Calculations on rhombohedral ordered Mg0.8Zn0.2Se [R3m, no. 160] (temperature: 300, grain: 20, mass of: Se, mass: 127.6) with Boltzmann equation in r2SCAN+rVV10, with Se's mass set to 127.6 yield an average lattice thermal conductivity at room temperature for a grain size of 20 nm (BTE, r2SCAN, atomic mass of one element modified) of 3.45 W m-1 K-1.

Calculations on trigonal AlSiO3 [P-31m, no. 162] (temperature: 300, grain: 20, mass of: Al, mass: 69.7) with Boltzmann equation in r2SCAN, with Al's mass set to 69.7 yield an average lattice thermal conductivity at room temperature for a grain size of 20 nm (BTE, r2SCAN, atomic mass of one element modified) of 7.65 W m-1 K-1.

Calculations on BiGa2S4 [P4/nnc] (temperature: 300, grain: 20, mass of: Bi, mass: 121.8) with Boltzmann equation in r2SCAN+rVV10, with Bi's mass set to 121.8 yield an average lattice thermal conductivity at room temperature for a grain size of 20 nm (BTE, r2SCAN, atomic mass of one element modified) of 1.68 W m-1 K-1.

With Boltzmann equation in r2SCAN, with Ca's mass set to 24.3, we obtain for Ca4Bi2O9 [P-3c1] (temperature: 300, grain: 20, mass of: Ca, mass: 24.3) an average lattice thermal conductivity at room temperature for a grain size of 20 nm (BTE, r2SCAN, atomic mass of one element modified) of 2.11 W m-1 K-1.